Computed values

H interstitial in amorphous In-Ga-Zn-O (In:Ga:Zn = 1:1:2), simulation cell of 162 atoms, sample ID 6, Fermi level at the conduction band bottom, energies vs. ½H2 | HISS (remark: a learned potential made the glass; the activation energy is too high, to judge by measurements) | lowest formation energy plus long-range migration barrier (charge +1): 0.48 eV